formula	space group	experimental value	functional	result
Ir9Sc2Y	R-3m, No. 166	-	DFT-r2SCAN	resistivity times mean free path along worst axis 13.7 ×10⁻¹⁶ Ω m²
Mo3Ta2V2	C2/m, No. 12	-	DFT-r2SCAN	reflectance (450 nm) 58 %; reflectance (550 nm) 58 %; reflectance (633 nm) 59 %; reflectance (650 nm) 60 %
C8H11FeO5	P21/m	-	r²SCAN+rVV10	mean field temperature 273 K; Curie Weiss temperature -293 K; magnon bandwidth 27 meV; fastest magnon speed 14 km/s
SrPdAg4	F-43m	-	DFT-r2SCAN	plasma frequency 4.85 eV; rms Fermi velocity 8.50 ×10⁵ m/s; resistivity times mean free path 17.9 ×10⁻¹⁶ Ω m²
Ag4Ba2Mg5	Fmmm, No. 69	-	DFT-r2SCAN	mean Bader charge (Ba) 1.18 e; mean Bader charge (Mg) 1.18 e; mean Bader charge (Ag) -2.07 e
Ag5Y6	Immm, No. 71	-	DFT-r2SCAN	width of hyperbolic range 0.00 eV; mean interband ε2 from 800 to 2500 nm 36
S	P212121	S (Fddd): refractive index = 2.038 (native sulphur); S (α, orthorhombic, Fddd): refractive index = 2.0377 (at 589 nm, orthorhombic)	r²SCAN+rVV10 shifted to the HSE06 gap	refractive index at 589 nm (along a) 2.64; refractive index at 589 nm (along b) 2.56; refractive index at 589 nm (along c) 2.26
AuF6O2	P-1, No. 2	-	r²SCAN+rVV10	net magnetic moment 0.1 μB/atom